First-principles data

Within GFN1-xTB (tight binding), hexagonal TiMoS4 in P-6m2, hexagonal (at 6 GPa) is found to have a computed band-gap energy of 0.00 eV.
gamma′-Ni3Al in Pm-3m (at 4 GPa) was studied in r2SCAN meta-GGA, where its computed band-gap energy equals 0.00 eV. Experiment gives Ni3Al (Cu3Au type, Pm-3m) at ambient pressure a band gap of 0 eV (a metal, no gap).